Computed values

Calculations on Tb_Rb in Rb2TbScTe4 in No. 10 (site 1e at 0.5 0.5 0, in the growth that favours it most) with r²SCAN+rVV10 with HSE06 band edges yield a formation energy in the +2 charge state with the Fermi level at the valence band maximum of -0.65 eV and a formation energy in the 0 charge state with the Fermi level at the valence band maximum of 2.17 eV. With r²SCAN with HSE06 band edges, we obtain for C_N in Ba2ZnN2 in No. 139 (in the growth that favours it most) a formation energy in the +1 charge state with the Fermi level at the valence band maximum of 2.94 eV, a formation energy in the 0 charge state with the Fermi level at the valence band maximum of 3.46 eV and a formation energy in the -1 charge state with the Fermi level at the valence band maximum of 4.39 eV. With r²SCAN with HSE06 band edges, we obtain for Si on N's site in Y(CN2)F in P21/m (site 2e at 0.56 0.25 0.78, in equilibrium with the phases into which the crystal would decompose) (remark: further charges may be stable) a formation energy in the +3 charge state with the Fermi level at the valence band maximum of 2.32 eV, a formation energy in the +2 charge state with the Fermi level at the valence band maximum of 3.71 eV, a formation energy in the +1 charge state with the Fermi level at the valence band maximum of 5.60 eV, a formation energy in the 0 charge state with the Fermi level at the valence band maximum of 7.32 eV and a formation energy in the -1 charge state with the Fermi level at the valence band maximum of 10.12 eV. With r²SCAN with HSE06 band edges, we obtain for Al on Zn's site in ZnIn2SnP4 in I-42m (in the growth that favours it most) a formation energy in the +1 charge state with the Fermi level at the valence band maximum of -0.71 eV and a formation energy in the 0 charge state with the Fermi level at the valence band maximum of 0.74 eV. Calculations on Sn_In in ScInS3 in No. 36 (in the growth that favours it most) with r²SCAN+rVV10 with HSE06 band edges yield a formation energy in the +1 charge state with the Fermi level at the valence band maximum of -1.05 eV, a formation energy in the 0 charge state with the Fermi level at the valence band maximum of 0.74 eV and a formation energy in the -1 charge state with the Fermi level at the valence band maximum of 2.26 eV. Calculations on H_i in β-thorium(IV) chloride (in the growth that favours it most) with r²SCAN+rVV10 with HSE06 band edges yield a formation energy in the +1 charge state with the Fermi level at the valence band maximum of -0.95 eV, a formation energy in the 0 charge state with the Fermi level at the valence band maximum of 3.03 eV and a formation energy in the -1 charge state with the Fermi level at the valence band maximum of 5.09 eV. With r²SCAN+rVV10 with HSE06 band edges, we obtain for Si on Al's site in ZnAl2Te4 in I-4 (site 2c at 0 0.5 0.25, in the growth that favours it most) a formation energy in the +1 charge state with the Fermi level at the valence band maximum of -0.42 eV and a formation energy in the -1 charge state with the Fermi level at the valence band maximum of 3.08 eV. Calculations on C_O in tribarium silicate in No. 140 (site 16l at 0.13 0.63 0.34, in the growth that favours it most) with r²SCAN with HSE06 band edges (remark: further charges may be stable) yield a formation energy in the -2 charge state with the Fermi level at the valence band maximum of 8.96 eV.